DFT results

Compound	Space group	System	Method	Remark	Result
gaseous Sb(SiMe3)2	-	name: bis(trimethylsilyl)antimony	binary-encounter-Bethe (BEB) theory on Hartree-Fock orbitals with an ωB97M-V threshold	not checked against measurements	maximum total EI cross section 29.3 Å²; peak position of the electron-impact ionization cross section 64 eV
OH-terminated α-cristobalite SiO2(101) (single silanols, 4.9 OH/nm²)	-	reaction C3H9OSi* + H* → C3H10OSi at a full inhibitor layer of (dimethylamino)trimethylsilane (bound by SiMe3(NMe2) + H* → SiC3H9* + C2H7N; 2.5 per nm²), 1.63 nm² cell	transition-state theory on ωB97M-V//r²SCAN+rVV10	r2SCAN+rVV10 missed its lab check on layers' densities and losses; no saddle was found	log10 of the net turnover frequency in s⁻¹ at 150 °C, neglecting competing reactions -43.3; log10 of the net turnover frequency in s⁻¹ at 250 °C, neglecting competing reactions -31.5; log10 of the net turnover frequency in s⁻¹ at 350 °C, neglecting competing reactions -23.5; log10 of the net turnover frequency in s⁻¹ at 450 °C, neglecting competing reactions -17.8
fluorinated α-Al2O3(0001), with 15.3 F per nm²	-	top Al atom (originally bonded to 3 O and 3 F) carrying 3 H (the surface has 3 F fewer), 1.37 nm² cell	r²SCAN+rVV10	-	atomic charge of Al from Bader analysis 2.49 e; summed ligand Bader charge -2.36 e; Al atom outward displacement 0.02 Å; shortest bond length between the Al atom and the surface 1.95 Å; remaining surface coordination of the Al atom, ligands excluded 3
amorphous mixed oxide of indium, gallium and zinc in the atomic proportions 1:3:2	-	Zn atom (bonded to 4 O; 2.56 Å from the defect) at interstitial H (charge +1; as a hydroxyl; nearest metals Ga at 2.5 Å, Zn at 2.6 Å, Zn at 2.6 Å, Zn at 2.7 Å and Zn at 2.7 Å)	r²SCAN	not checked against measurements; a learned potential made the glass; without the cell's charged background, about 0.2 eV higher per unit of positive charge; with the core hole its sign may differ	Zn 1s BE shift (initial state only) vs. mean Zn BE of the defect-free film 0.41 eV; defect-induced initial-state shift in the Zn 1s binding energy of the same atom 0.41 eV
barium titanate	P4mm	tetragonal perovskite structure, in shear on (010) along [100], other stresses relaxed	r²SCAN	in r2SCAN the structure is unstable, or nearly so, even before it's strained	relative volume change at 1.4% shear strain 0.0 %; relative volume change at 3.5% shear strain 0.0 %; relative volume change at 7% shear strain 0.2 %; relative volume change at 10.5% shear strain 0.4 %; relative volume change at 14% shear strain 0.8 %; relative volume change at 17.5% shear strain 1.5 %
aqueous-phase Si–N bond cleavage by H2O, aided by ethylenediamine, in the SiN_x model cluster Si(NH2)3-NH2	-	3 further explicit waters, etchant at 1 mol/L, associative path	ωB97M-V/C-PCM//B3LYP-D4	this method missed its lab check; the change with temperature is unreliable; ωB97M-V's Si-N barriers are far below those from measured etch rates	decadic logarithm of the Eyring–Polanyi rate per bond in s⁻¹ at 80 °C with etchant at 1 mol dm⁻³ 1.0
dissociative electron attachment to gas-phase ZrCl(NH2)2 forming NH2⁻ and ZrCl(NH2)	-	-	CCSD(T)//ωB97X-D3(BJ)	not checked against measurements; a ground state's spin is unsure	thermodynamic energy threshold E_thr at 0 K 3.91 eV
bare (0001) face of ruthenium	-	reaction [C2H3O2]* + Ru(PhEt)(Et-chd) → [C2H3O2]Ru(PhEt)* + Et-chd (Ru(PhEt)(Et-chd) = (1-ethyl-1,4-cyclohexadiene)(ethylbenzene)ruthenium) at a full inhibitor layer of acetic acid (bound by AcOH → C2H3O2* + ½ H2; 7.6 per nm²), 1.57 nm² cell, gas at 10 Pa	transition-state theory on rev-vdW-DF2//r²SCAN+rVV10	not checked against measurements; a higher saddle may lie on the way; from a constrained structure, not a true saddle; with estimated vibrations	log10 of the net turnover frequency in s⁻¹ at 150 °C, neglecting competing reactions -37.0; log10 of the net turnover frequency in s⁻¹ at 250 °C, neglecting competing reactions -30.0; log10 of the net turnover frequency in s⁻¹ at 350 °C, neglecting competing reactions -25.2
MgO	Fm-3m	interstitial O, charge -1, spin 1/2, about D3d symmetry, nucleus: O with 3 Mg at 1.85 Å and 1 O at 1.88 Å, part of the defect and with the most spin, mean of 2 alike	HSE06	this charge is never the stable one	site-projected net spin of p character (PAW sphere) 0.400 electrons
a-HfO2 with 6.7 F/nm²	-	inhibitor layer of aniline (bound by aniline → aniline*), 1.19 nm² cell, 0.8 molecules per nm²	transition-state theory on optB88-vdW//r²SCAN+rVV10	r2SCAN+rVV10 missed its lab check on layers' densities and losses; one patch of a glass that a learned potential made; the slab has a lower form	log10(k_des/s⁻¹) for molecular desorption at 150 °C 1.2; log10(k_des/s⁻¹) for molecular desorption at 250 °C 4.3; log10(k_des/s⁻¹) for molecular desorption at 350 °C 6.4; log10(k_des/s⁻¹) for molecular desorption at 450 °C 7.9
wurtzite gallium nitride	-	B_i, charge +3, no free-carrier scattering, 1e20 defects/cm³, averaged over directions	HSE06 (partly with r²SCAN force constants) + T-matrix and Boltzmann transport	the same calculation in r2SCAN missed its lab check on dopants that give free carriers; the defect's scattering is probably a little low; from a small supercell, whose images affect the defect strongly	lattice thermal conductivity κL at room temperature with the defect modeled as a massless force-constant perturbation 69.1 W/(m K)
α-quartz GeO2	P3121	B on Ge's site, charge +1, spin 1, about C1 symmetry, nucleus: O with 1 B at 1.38 Å and 1 Ge at 1.76 Å, 2.38 Å from the atom with the most spin	HSE06	a lower, rearranged state exists	site-projected net spin of p character (PAW sphere) 0.069 electrons
amorphous MoO3 with 4.1 OH/nm² (model of the native oxide on Mo)	-	full inhibitor layer of 3-hexyne (bound by hexyne + H* → C6H11*), 1.46 nm² cell, 2.7 molecules per nm²	HSE06-D3(BJ)//r²SCAN+rVV10	r2SCAN+rVV10 missed its lab check on layers' densities and losses; one patch of a glass that a learned potential made	mean ΔEr per molecule -1.73 eV; ΔE for re-adding the most weakly bound molecule to the layer -1.56 eV
Al3Sc	-	(111) surface, L12 structure, unreconstructed	LDA on rescaled PBEsol geometries	not checked against measurements	work function Φ 4.51 eV
IrAl3	P6_3/mmc	C_i	LAK + defect scattering theory	not checked against measurements; the lattice has imaginary phonons in one or more functionals; may depend on the cell's size; spin-orbit coupling would change it	isotropic average of the dilute-limit defect resistivity per at.% 33.8 μΩ cm per at.%
rutile-based superlattice of TiO2 and SnO2 layered parallel to the (101) plane	-	2 and 1 cation planes in turn, stress-free, space group P21/c, the ideal rutile cell's axes	PBEsol	the same calculation in r2SCAN+rVV10 missed its lab check; the rutile cell can't hold a distortion that may lower it; undoped rutile TiO2 comes out much too soft	wavenumber of the soft transverse optical phonon polarised along a 159 1/cm; frequency of the b-polarised soft phonon 118 1/cm; soft-mode wavenumber along c 339 1/cm; soft-mode dielectric strength normalised to the sum over all polar phonons (E ∥ a) 0.31; relative weight of the soft mode in the phonon part of the permittivity (E ∥ b) 0.54; proportion of the ionic dielectric response along c arising from the soft phonon 0.72
monoclinic (P21/c) Hf0.5Zr0.5O2 with Ba on 3.12% of the cation sites and compensating vacancies on 1.56% of the O sites	-	stress-free, one quasi-random Zr16Hf15BaO63 cell	r²SCAN+rVV10	not checked against measurements	energy difference from the polar Pca2_1 phase, E − E(Pca2_1) -23.2 meV per formula unit
gaseous isopropanol (iPrOH)	-	C atom (bonded to H, O and 2 C), isolated molecule	r²SCAN+rVV10	-	d_C-H 1.10 Å; d_C-O 1.43 Å; minimum bond distance r_min(C–C) 1.51 Å; longest C-C bond distance 1.52 Å
Al at the [1-10]-tilt Σ11 (332) symmetric grain boundary in fcc Cu	-	substituting for Cu, 3.34 solute atoms per nm²	PBEsol + Landauer transport	the same calculation in r2SCAN missed its lab check on pure metals' clean boundaries; may not be converged	excess specific resistance relative to the clean boundary 0.028 fΩ m²; AR 0.210 fΩ m²; mean electron reflectivity 19.1 %; area-normalised Landauer conductance, G/A 0.9081 ×10¹⁵ S/m²
titanium disilicide	Cmcm	Si randomly substituted for Ti, 6.1 per 100 lattice sites, or 18% of the Ti sites, atoms at rest, averaged over directions	r²SCAN + Kubo-Greenwood on PBEsol geometries	not checked against measurements; many defects may have changed form on relaxing	residual resistivity ρ0 145 μΩ-cm; residual electrical resistivity normalized by defect concentration 24 μΩ cm per % of sites
monoclinic zirconia	-	Va_O-Al_Zr associate, in its lowest form at each charge	HSE06	the supercell may bias an open shell's anisotropy; not checked against measurements	P_min (q = 0), lowest principal value of the elastic dipole tensor Pij (P > 0 for expansion) -10.7 eV; P2 (q = 0), elastic dipole tensor eigenvalue with P1 ≤ P2 ≤ P3 (positive for expansion) -5.5 eV; maximum eigenvalue of the elastic dipole tensor Pij for q = 0 (positive = expansive) 0.2 eV
oxygen vacancy (V_O) in amorphous indium gallium zinc oxide with In:Ga:Zn = 3:1:1	-	-	HISS	a learned potential made the glass; not checked against measurements; leaves out sites that trap nothing; some of its traps are shallow in r2SCAN, and may ionise in a larger cell	transition energy E(+2/0), standard deviation over sites 0.39 eV; σ of ε(+2/0) over sites, after any downhill hop at each charge 0.35 eV; std. dev. over sites of the (+2/0) charge-state transition level, both charges at a fixed site 0.40 eV
HF-assisted Ge-Si hydrolysis step in aqueous etching of SiGe (modeled by the GeH2(SiH3)-SiH3 cluster)	-	3 further explicit waters, etchant at 1 mol/L, direct path with no adduct	r²SCAN-D4/SMD//B3LYP-D4	this method missed its lab check	Gibbs free energy of the reactant complex relative to the separated reactants at 25 °C 29.6 kJ mol⁻¹; Gibbs energy of the transition state relative to the separated reactants (Si-F forms, Ge-O forms, Ge-Si breaks and H transfer, 25 °C) 177.2 kJ/mol; ΔG of the product complex vs. separated reactants (25 °C) 36.3 kJ mol⁻¹
gas-phase EI fragmentation pathway MoF(OH) + e⁻ → Mo(OH) + F⁺ + 2e⁻	-	-	r²SCAN-D4//ωB97X-D3(BJ)	not checked against measurements	thermodynamic energy threshold E_thr at 0 K 22.92 eV